[transition-state theory on HSE06-D3(BJ)//r²SCAN+rVV10] a-SiO₂ with an OH site density of 4.1 sites/nm², reaction O-[C4H12NSi]* + Mo(NtBu)2(NMe2)2 → O-Mo(NtBu)2(NMe2)* + [C4H12NSi]NMe2 (Mo(NtBu)2(NMe2)2 = bis(tert-butylimido)bis(dimethylamido)molybdenum) at a full inhibitor layer of bis(dimethylamino)dimethylsilane (bound by SiMe2(NMe2)2 + H* → SiC4H12N* + C2H7N; 2.1 per nm²), 1.45 nm² surface unit cell, gas-phase pressure of 10 Pa (remark: not checked against measurements; from a constrained structure, not a true saddle; one patch of a glass that a learned potential made; the slab has a lower form; with estimated vibrations): log10(k/s⁻¹) from the adsorbed state at 250 °C = -14.1
[transition-state theory on optB88-vdW//r²SCAN+rVV10] amorphous Si₃N₄ with 4.3 NH₂ and 4.3 NH per 100 Å² of surface, reaction N-H* + Hf(OtBu)4 → N-Hf(OtBu)3* + tBuOH (Hf(OtBu)4 = tetrakis(tert-butoxo)hafnium) at a full inhibitor layer of acetylacetone (enol) (bound by Hacac + NH2* → C5H7O2* + NH3; 3.4 per nm²), 1.16 nm² surface unit cell, gas-phase pressure of 10 Pa (remark: not checked against measurements; crowded by its periodic images; from a constrained structure, not a true saddle; its edge-sharing tetrahedra may be unusually reactive; one patch of a glass that a learned potential made; other bonds change too; the slab has a lower form; with estimated vibrations): log10(k/s⁻¹) from the adsorbed state at 250 °C = -67.4
[transition-state theory on rev-vdW-DF2//r²SCAN+rVV10] bare Ru(0001), reaction [C6H6N]* + Ru(cymene)(chd) → [C6H6N]Ru(cymene)* + chd (Ru(cymene)(chd) = (1,3-cyclohexadiene)(p-cymene)ruthenium) at a full inhibitor layer of aniline (bound by aniline → C6H6N* + ½ H2; 1.9 per nm²), less one molecule per cell,, 1.57 nm² cell, gas at 10 Pa (remark: not checked against measurements; crowded by its periodic images; from a constrained structure, not a true saddle; with estimated vibrations): log10(k/s⁻¹) from the adsorbed state at 250 °C = -3.6
[transition-state theory on HSE06-D3(BJ)//r²SCAN+rVV10] amorphous Al2O3 with 7.2 OH per nm², reaction [C4H7O2]* + MoCl5 → Cl* + [C4H7O2]MoCl4* at a full inhibitor layer of butanoic acid (bound by nPrCOOH + OH* → C4H7O2* + H2O; 4.5 per nm²), less one molecule per cell,, 1.11 nm² cell, gas at 10 Pa (remark: not checked against measurements; an unconfirmed saddle; its electronic state is in doubt; one patch of a glass that a learned potential made; the reference layer relaxed to a lower form; the slab has a lower form; with estimated vibrations): log10(k/s⁻¹) from the adsorbed state at 400 °C = -3.8